Simulation summary

| compound | system | functional | remark | shortest Ca-N distance from the solute [Å] | shortest Ca-Mo distance from the solute [Å] | shortest Ca-Ti distance from the solute [Å] | Bader charge of the Ca solute [e] | Voronoi volume of the Ca solute [Å³] |
|---|---|---|---|---|---|---|---|---|
| Ca segregated to the coincidence interface between Mo(001) and TiN(001) | lowest-energy site, one solute atom per 0.79 nm², 8:9 surface unit cell match, twist angle 45°, TiN strain -0.7% and -0.7% | r2SCAN | an idealized interface, with no sites tried inside the TiN | 2.37 | 2.96 | 3.17 | 1.24 | 19.2 |